formula  method  remark  result
Al2O3(100) (C2/m) with a TiSi2(111) (Fddd) overlayer  r2SCAN+rVV10 with HSE06 band edges  this method failed a lab check: a barrier's change between two metals on one substrate  electron barrier 2.94 eV; hole barrier 3.70 eV
Im-3m W(110) on P-1 HfZrO4(101) [baddeleyite (-101)], fit 3  r2SCAN+rVV10 with HSE06 band edges  this method failed a lab check: a barrier's change between two metals on one substrate  electron barrier 1.66 eV; hole barrier 3.70 eV
GaGeTe(0001) (R-3m)/MoTe2(0001) (P63/mmc) junction  r2SCAN+rVV10  -  work of separation 0.241 J/m²; shortest distance across 3.94 Å; interface dipole -0.0381 eV
MgSiAs2(101) (I-42d) with a V3B2(100) (P4/mbm) overlayer  r2SCAN+rVV10 with HSE06 band edges  this method failed a lab check: a barrier's change between two metals on one substrate  electron barrier 0.800 eV; hole barrier 0.957 eV